Computed values

Calculations on MgY2ScC (P4/mmm) with r2SCAN-L yield a density of states within about 0.4 eV of the Fermi level of 0.884 states/eV per atom. With r2SCAN meta-GGA, we obtain for a neutral H interstitial in TiNi4Au (F-43m) (24-atom cell) a density of states within about 0.4 eV of the Fermi level of 0.671 states/eV per atom. With r2SCAN meta-GGA, we obtain for the neutral In self-interstitial in HfInZr₆ (P4/mmm, tetragonal) (32-atom cell) a density of states within about 0.4 eV of the Fermi level of 1.071 states/eV per atom. Calculations on a substitutional Si impurity at the Ga site in GaIr₃Y₂ (P6₃/mmc, hexagonal) (1 in 6) with HISS yield a density of states within about 0.4 eV of the Fermi level of 0.372 states/eV per atom. With r2SCAN+D3(BJ)-ATM, we obtain for BaGeZn (Cmcm, orthorhombic) a density of states within about 0.4 eV of the Fermi level of 0.277 states/eV per atom. With GGA-PBEsol, we obtain for ordered Sn₀.₄₃₇₅Ge₀.₅₆₂₅ (Cm, monoclinic) a density of states within about 0.4 eV of the Fermi level of 0.110 states/eV per atom. With optPBE-vdW, we obtain for a neutral Ir monovacancy (next to 12 Ir) in AlIr₇ (Fm3̄m, cubic) (32-atom cell) a density of states within about 0.4 eV of the Fermi level of 0.845 states/eV per atom. Calculations on a neutral Rh-on-Mo antisite (site 1 of 2) in IrMo₂Rh (Pmm2, orthorhombic) (32-atom cell) with r2SCAN meta-GGA yield a density of states within about 0.4 eV of the Fermi level of 0.689 states/eV per atom. Calculations on NbNi₂Si₄Ti (P4mm, tetragonal) with OFR2 yield a density of states within about 0.4 eV of the Fermi level of 0.644 states/eV per atom. With r2SCAN meta-GGA, we obtain for a neutral Te monovacancy in AsTe₂Y₃ (P3̄m1, trigonal) (54-atom cell) a density of states within about 0.4 eV of the Fermi level of 0.470 states/eV per atom. Calculations on Au₃CuLa₂ (Pmm2, orthorhombic) with r2SCAN meta-GGA yield a density of states within about 0.4 eV of the Fermi level of 0.667 states/eV per atom. With r2SCAN+SOC, we obtain for a substitutional Cd impurity at the Sn site in CuNiSn₄ (P4/mmm, tetragonal) (1 in 16) a density of states within about 0.4 eV of the Fermi level of 0.371 states/eV per atom.